First-principles data

With HSE06, we obtain for α-WB (I41/amd) (remark: not checked against measurements) a ρλ along the a axis at constant λ of 9.31 ×10⁻¹⁶ Ω m², a ρ₀λ product along c (constant mean free path approximation) of 15.1 ×10⁻¹⁶ Ω m² and a ρλ averaged over directions at constant λ of 10.7 ×10⁻¹⁶ Ω m².